crystal & symmetry & system & method & remark & E$_{surf}$ [J/m²] \\
\hline
(111)-oriented L12 ScRh$_{3}$ surface & - & t$_{film}$ = 6.7 Å & optB88-vdW & doubtful: it includes the strain energy of another functional's geometry & 2.11 \\
(100)-oriented HgC$_{4}$N$_{2}$H$_{4}$Br$_{2}$ surface & No. 12 & t$_{film}$ = 17.9 Å & PBEsol & - & 0.05 \\
MgMo4Ir5 & P4/mmm & (101) surface, 11.0 Å film & LDA & doubtful: it includes the strain energy of another functional's geometry & 3.53 \\
(100)-oriented SrAuCuGe$_{2}$ surface & No. 119 & t$_{film}$ = 4.3 Å & PBEsol & - & 0.93 \\
La2FeAlO6 & I4/m & (100) surface, 8.1 Å film & PBEsol & not the ground state & 1.07 \\
(100)-oriented Pt$_{2}$GeBi surface & No. 57 & t$_{film}$ = 7.8 Å & PET-MAD-S 1.6 (machine-learned potential) & - & 0.56 \\
(110)-oriented HfZr$_{2}$Cu surface & No. 123 & t$_{film}$ = 6.7 Å & r2SCAN+D3(BJ)-ATM+SOC & doubtful: it includes the strain energy of another functional's geometry & 1.99 \\
(110)-oriented AgCu$_{2}$ surface & No. 139 & t$_{film}$ = 9.6 Å & MACE-MPA-0 (machine-learned potential) & - & 1.04 \\
Mg2Y3In & P-3m1 & (11-20) surface, 10.6 Å film & rev-vdW-DF2 & doubtful: it includes the strain energy of another functional's geometry & 1.10 \\
(100)-oriented InAl$_{4}$P$_{2}$As$_{3}$ surface & No. 44 & t$_{film}$ = 4.0 Å & r2SCAN & - & 0.67 \\
Hf2ZrCoCu2Al3 & Amm2 & (010) surface, 11.1 Å film & HSE06 & doubtful: it includes the strain energy of another functional's geometry & 2.05 \\
(110)-oriented NiAu$_{4}$Cu$_{5}$ surface & No. 123 & t$_{film}$ = 8.2 Å & EAM (force field) & - & 1.37 \\
Sr2GeO4 & P21/m & (110) surface, 7.9 Å film & PBEsol & - & 0.93 \\
(110)-oriented Sc$_{4}$ZrRh$_{5}$ surface & No. 123 & t$_{film}$ = 9.0 Å & MACE-MPA-0 (machine-learned potential) & - & 1.46 \\
In2Ga4As3Sb3 & P31m & (10-10) surface, 6.4 Å film & PET-OMat-S+D3(BJ) (machine-learned potential) & - & 0.62 \\
(100)-oriented Mg$_{2}$CdZn$_{2}$Te$_{5}$ surface & No. 119 & t$_{film}$ = 4.4 Å & r2SCAN & - & 0.27 \\